DFT results

1. RaZn2As2 (space group I4/mmm): hybrid DFT (HSE06) calculated Eg 0.43 eV
2. WNiB2 (space group Pnma), (101) surface, no spin: DFT (r2SCAN) electron work function 4.60 eV
3. Ni2CdIn8 (space group Cmmm): DFT (r2SCAN) magnetization M 0.00 μ_B/atom
4. Cu5Y6Ca3Si5 (space group P-6m2, no. 187): DFT (r2SCAN) D_calc 4.03 g cm⁻³, atomization energy per atom 4.45 eV per atom
5. Li3F2 (space group P-3m1, no. 164): r2SCAN+rVV10 calculated Eg 0.00 eV
6. CsCl-type InPd: DFT (PBEsol) ρ(300 K) 11.9 micro-ohm cm
7. PbSb2Te4 (space group R-3m, no. 166): r2SCAN+rVV10 D_calc 6.87 g cm⁻³, energy above the lowest-energy combination of other phases 7 meV per atom, atomization energy per atom 2.90 eV per atom
8. ZrPbBa2O6 (space group P4/nbm, no. 125): DFT (r2SCAN) volume 15.3 A^3/atom
9. Rb2Na2BaP2 (space group R-3m): r2SCAN+rVV10 with independent particles and HSE06's gap, at long wavelengths static birefringence Δn (IPA) 0.361, n(0) (IPA) 2.80
10. β-GaSe: vdW-DF-cx heat of formation -0.55 eV per atom [lab value: GaSe (phase not stated): formation enthalpy -161.2 kJ/mol]
11. As2Te2S (space group R-3m), temperature: 600, doping: 20: scattering in proportion to the density of states in r2SCAN n-type Seebeck coefficient S (n = 10²⁰ cm⁻³, T = 600 K, scattering rate ∝ DOS) -89 uV/K, thermopower at p = 10²⁰ cm⁻³ and T = 600 K with a scattering rate proportional to the density of states 128 uV/K
12. Tl3Sr (space group Pm-3m, no. 221), wavelength: 633, thickness: 10: DFT (PBE) minimum plasma energy over polarizations 6.85 eV, reflectivity at 633 nm 85 %, plasmonic FOM (−Re ε/Im ε) at 633 nm 2.70, CIELAB L* 92, CIELAB a* 1, CIE b* 7
13. Ca2BaCl6 (space group P-31m, no. 162): hybrid DFT (HSE06) calculated direct gap Eg^dir 7.03 eV
14. Na2AuSbTe4 (space group I-42m): r2SCAN+rVV10 heat of formation -0.36 eV per atom
15. KSbBr4 (space group C2/c, no. 15): r2SCAN+rVV10 with independent particles and HSE06's gap high-frequency dielectric constant ε∞ in the independent-particle approximation 4.36, Abbe's number 11.4, spread in the absorption edge across light polarizations 0.16 eV, α at λ = 589 nm 0.00 per μm
16. Sn(NH2)2F2 (space group C2/m): r2SCAN+rVV10 D_calc 3.79 g cm⁻³, energy above the lowest-energy combination of other phases -38 meV per atom, atomization energy per atom 3.80 eV per atom
17. Ni7Zn9 (space group P4/mmm): DFT (r2SCAN) heat of formation -0.22 eV per atom
18. BiNd2N (space group P4/nmm, no. 129): PBEsol, quasi-harmonic to first order linear thermal expansivity α averaged from 300 K to 1000 K using the PBEsol functional 9.7 10⁻⁶/K, direction-averaged linear CTE at 300 K from PBEsol 9.3 10⁻⁶/K, average Grüneisen parameter at 300 K (PBEsol) 1.22
19. Sn2K (space group P6_3/mmc, no. 194): DFT (r2SCAN) volume 31.1 A^3/atom
20. Ta3Rb4SbO12 (space group R-3m, no. 166): DFT (r2SCAN) heat of formation -2.56 eV per atom
21. Ba2AgO4H (space group Cm, no. 8): DFT (r2SCAN) heat of formation -1.73 eV per atom
22. SbTeCl (space group P3m1, no. 156): r2SCAN+rVV10 D_calc 5.06 g cm⁻³, energy above the lowest-energy combination of other phases 4 meV per atom, atomization energy per atom 2.76 eV per atom
23. FeP4 (space group C222_1, no. 20): DFT (r2SCAN) CBM effective mass 0.70 m_e
24. CsGaF3 (space group P-3m1): hybrid DFT (HSE06) calculated direct gap Eg^dir 6.42 eV
25. RuFeP8 (space group C2, no. 5): DFT (r2SCAN) volume 15.3 A^3/atom
26. BiTlSb (space group P6_3/mmc, no. 194): r2SCAN+rVV10 volume 29.9 A^3/atom
27. ZnLaBO4 (space group I-4, no. 82): DFT (r2SCAN) magnetization M 0.00 μ_B/atom
28. MgBa2Ge2 (space group P4/mbm, no. 127): r2SCAN+rVV10, for the best-conducting or the mean polarisation (remark: above a zero of ε1 at 0.62 eV that is too damped to count) energy of the first plasmon for the polarisation of highest conductivity or averaged over polarisations 9.56 eV
29. AlLiC (space group F-43m, no. 216): hybrid DFT (HSE06) calculated Eg 1.54 eV
30. LiNbO3-type TaLiO3: DFT (PBEsol) D_calc 7.46 g cm⁻³ [lab value: density 7.45 g/cm³ (trigonal, single crystal, 298 K)]
31. ZnCuPS4 (space group I-4, no. 82): hybrid DFT (HSE06) calculated direct gap Eg^dir 3.27 eV, D_calc 3.54 g cm⁻³
32. DyPrO2Te (space group P4/nmm, no. 129): DFT (r2SCAN) D_calc 7.52 g cm⁻³, energy above the lowest-energy combination of other phases 14 meV per atom